crystal  symmetry  system  theory  BSE core-exciton binding energy of the first S K-edge peak [eV]  S K-edge linear dichroism [Mb]
(SF3)(BF4)  P213  element: S  BSE on r2SCAN  8.0  0.00